DFT results

an O vacancy with 2 N in place of 2 O beside it near the interface of amorphous HfO2 on amorphous In2O3, 1.0 Å into the amorphous HfO2 from interface 1 by HSE06 (remark: one site in one model; involves a charge at which two N have bonded as N2 or its anion; the defect moves or rebonds away from this site) => total spin magnetization in charge state +3 1 μB, maximum Hirshfeld spin moment on a single atom (N), charge state +3 0.42 μB
HfSiO4 (space group I41/amd), Y on Hf's site next to interstitial H, charge +1, spin 1/2, about C1 symmetry, nucleus: Si with 4 O at 1.60 to 1.68 Å, 1.68 Å from the atom with the most spin by HSE06 (remark: the isotropic part lacks core polarization) => isotropic ²⁹Si hyperfine parameter A_iso 21.8 MHz, anisotropic part b of the silicon-29 hyperfine interaction (where A∥ = a + 2b) -0.73 MHz